Computed values

1. fluorinated (0001) surface of wurtzite ZnO (5.6 bridging fluorine atoms per nm²) after exchanging 0.9 oxygen atoms per nm² for 2 fluorine atoms apiece, 1.08 nm² cell: r²SCAN+rVV10 (remark: a rebuilt layer, which a real surface needn't reach; from a provisional projection; the polar slab has an unscreened field) mean fluorine–zinc ICOHP for added fluorine that is 4-fold coordinated by zinc and sits over 0.6 Å below at least one of those atoms -0.87 eV, average F-Zn bond order (ICOBI) for added F bonded to 4 Zn (at least one of them more than 0.6 Å above the F) 0.09
2. a rearranged form of amorphous InGaZnO4 with OH, after adsorbing 6.9 HF per nm², 1.16 nm² cell: r²SCAN+rVV10 (remark: a rebuilt layer, which a real surface needn't reach; from a provisional projection; one patch of a glass that a learned potential made) mean F-Zn ICOHP for added F bonded to 1 Zn -1.50 eV, ⟨ICOBI⟩(F–Zn), added F, CN_Zn = 1 0.16